Computed values

cubic Sc2RhZn (110) in Fm-3m, cubic, 6.9 Å slab by hybrid DFT (HSE06) -> calculated VBM–CBM gap 0.00 eV
monoclinic Mo2SSeTe2 in Cm, monoclinic, two-dimensional structure, 2 ML by HSE06+D3 -> calculated VBM–CBM gap 1.58 eV
tetragonal CuAuSn (100) in I4/mmm, tetragonal, 4.1 Å slab by hybrid DFT (HSE06) -> calculated VBM–CBM gap 0.00 eV
tetragonal CaFeNiSi2 (100) in I-4m2, tetragonal, 7.7 Å slab by hybrid DFT (HSE06) -> calculated VBM–CBM gap 0.00 eV
tetragonal Ni2AuIn2 (100) in P4/mbm, tetragonal, 10.3 Å slab by hybrid DFT (HSE06) -> calculated VBM–CBM gap 0.00 eV
tetragonal W2IrRh (100) in I4/mmm, tetragonal, 3.9 Å slab by DFT (PBEsol) -> calculated VBM–CBM gap 0.00 eV
rhombohedral CrWN2 (11-20) in R3m, rhombohedral, 4.3 Å slab by PBEsol+DMFT (remark: not the ground state) -> calculated VBM–CBM gap 0.00 eV
orthorhombic HfTiNbSi6 (110) in Imm2, orthorhombic, 6.9 Å slab by hybrid DFT (HSE06) -> calculated VBM–CBM gap 0.00 eV